First-principles data

*CCN → *C2 + *N over Ru(101̄5) was studied in r2SCAN+rVV10//rev-vdW-DF2 (remark: not checked against measurements), where its Δ_rE for separately adsorbed species equals -1.01 eV.
Within optB88-vdW//rev-vdW-DF2, the reaction Mo((CH3)3CN)Cl* → MoCl* + (CH3)3CN* on Mo(110) (remark: this method puts whole depositions too far uphill) is found to have a Δ_rE for separately adsorbed species of -0.14 eV.